Calculated properties

At the revPBE level, SnTiTe₄ (space group Imma) shows an average DOS within approximately ±0.4 eV of the Fermi level of 0.578 states/eV per atom. At the LDA level, Al₃Mn₆TaAs₃ (space group P6̄m2) shows an average DOS within approximately ±0.4 eV of the Fermi level of 0.819 states/eV per atom, a spin polarisation in the vicinity of the Fermi level of 14.29 % and a largest single-site spin moment (m_max) of 1.719 μB. At the PBEsol level, Ni₉PtFeCo (space group P4mm) shows an average DOS within approximately ±0.4 eV of the Fermi level of 1.258 states/eV per atom, a spin polarisation in the vicinity of the Fermi level of -62.05 % and a largest single-site spin moment (m_max) of 2.822 μB. At the PBE level, CoNi4Si10 (space group C2/m) (+1% biaxial strain in the (001) plane) shows an average DOS within approximately ±0.4 eV of the Fermi level of 0.218 states/eV per atom, a ΔE vs. the undeformed cell of 1.662 meV atom⁻¹ and an average of the two in-plane principal stresses (tension taken as positive) of 2.078 GPa. At the RPBE level, Hf₃PbSe₈ (space group Cmmm) shows an average DOS within approximately ±0.4 eV of the Fermi level of 0.429 states/eV per atom. According to LDA, SnAuNi₂ (space group Pm3̄m) has an average DOS within approximately ±0.4 eV of the Fermi level of 0.577 states/eV per atom. According to optB88-vdW, Pt₂TaSi₃ (space group Pmc2₁) (on the lattice of VPt2Si3) has an average DOS within approximately ±0.4 eV of the Fermi level of 0.269 states/eV per atom. According to vdW-DF2, CoGe2 (space group Cmce) has an average DOS within approximately ±0.4 eV of the Fermi level of 0.429 states/eV per atom. At the PBEsol level, cobalt pentlandite (Co₉S₈) (+0.75% biaxial strain in the (001) plane) shows an average DOS within approximately ±0.4 eV of the Fermi level of 0.454 states/eV per atom. At the LDA level, spinel Cr₂LiO₄ (remark: doubtful: the average over energy may be far from the value at the Fermi level itself, and can even change the other way) shows an average DOS within approximately ±0.4 eV of the Fermi level of 0.527 states/eV per atom. At the rev-vdW-DF2 level, SnWS₄ (space group Imma) (+0.5% uniaxial strain along [010]) shows an average DOS within approximately ±0.4 eV of the Fermi level of 0.396 states/eV per atom. According to PBE+D3(BJ), CdSn₂O₃ (space group Cmm2) (on the lattice of Sn2CuO3) has an average DOS within approximately ±0.4 eV of the Fermi level of 0.086 states/eV per atom. At the r2SCAN level, NbTaSi₄ (space group P2) shows an average DOS within approximately ±0.4 eV of the Fermi level of 0.280 states/eV per atom. At the r2SCAN level, SnSi₁₁ (space group C222) (-0.75% biaxial strain in the (001) plane) shows an average DOS within approximately ±0.4 eV of the Fermi level of 0.339 states/eV per atom and an average of the two in-plane principal stresses (tension taken as positive) of -1.769 GPa. According to PBEsol, potassium iron(II) fluoride (KFeF₃) (space group P4/mmm) (+4.5% shear strain between [001] and [110]) has an average DOS within approximately ±0.4 eV of the Fermi level of 0.662 states/eV per atom, a largest single-site spin moment (m_max) of 3.516 μB, a ΔE vs. the undeformed cell of 1.467 meV atom⁻¹ and a shearing stress of 1.000 GPa. Measurements on unstrained KFeF3 (perovskite, Pm-3m) find an ordered moment of 4.4 μB (for Fe, neutron diffraction). According to LDA, TiSiGe (space group C2/m) (-1.2% biaxial strain in the (001) plane) has an average DOS within approximately ±0.4 eV of the Fermi level of 0.300 states/eV per atom, a ΔE vs. the undeformed cell of 3.567 meV atom⁻¹ and an average of the two in-plane principal stresses (tension taken as positive) of -3.302 GPa.